compound, space group, system, method, remark, result
monoclinic C8H10P2, "P2_1/c, #14", pressurized to 2 GPa, rVV10, -, average electron effective mass 1.57 m_0
trigonal CsMnCoCl6, "P312, #149", -, PBEsol, -, E_f -1.13 eV per atom
Ga5N3P2, R3m, -, r²SCAN-L, -, calculated E_g 0.00 eV
Ti3Ni3PtSb4, Cm, -, PBEsol, -, hole effective mass (harmonic mean over directions) 0.749 m_0
trigonal Ni2PdIn2, "P3m1, #156", -, MACE-MPA-0 (machine-learned potential), -, Hill-averaged shear modulus G_H 33.96 GPa; E_VRH 91.74 GPa; C11 153.3 GPa; C12 105.1 GPa; C13 55.20 GPa; C33 185.2 GPa
β-diplatinum silicide, -, sheared by +4.5% between the [1-100] and [0001] axes, LDA, -, "near-Fermi-level density of states (DOS, window half-width ≈ 0.2 eV) 0.214 states/eV per atom"
rhombohedral B5P2Bi2Sb, "R3m, #160", -, HSE06, -, calculated minimum direct band gap 1.040 eV
CuAu-ordered GaP0.5As0.5, -, +2% (001) biaxial strain, LDA, -, strain-induced change in total energy 6.705 meV per atom; half-trace of the in-plane stress tensor (compression negative) 2.485 GPa
tetragonal NiZnAs, "P4/nmm, #129", -, AM05, doubtful: it includes the strain energy of another functional's geometry, E_f -0.20 eV per atom
hexagonal ZrIrAl, "P-62m, #189", -, HSEsol, -, calculated E_g 0.00 eV
orthorhombic RuPtCuAl3, "Cmmm, #65", -, r²SCAN, -, volume 13.5 A^3/atom
HfTaSi, P-62m, -, optPBE-vdW, -, calculated E_g 0.00 eV
tetragonal V2MoGe2, "P4/mbm, #127", +1% (110) biaxial strain, HSE06, -, "near-Fermi-level density of states (DOS, window half-width ≈ 0.2 eV) 0.535 states/eV per atom; strain-induced change in total energy 3.109 meV per atom; half-trace of the in-plane stress tensor (compression negative) 3.426 GPa"
hexagonal Zr2FeSi3, "P6_3/mmc, #194", -, HSE06, -, E_f -0.46 eV per atom
CuAgPtNiAl4, Pmmm, -, PET-OMat-S (machine-learned potential), -, bulk elastic modulus 138 GPa
monoclinic Mg4CdZnS6, "P2/m, #10", -, optB86b-vdW, -, hole effective mass (harmonic mean over directions) 0.774 m_0